Calculated properties

trigonal Ga3Al3N4As2 [P3m1] by HSEsol -> density of states within about 0.4 eV of the Fermi level 0.072 states/eV per atom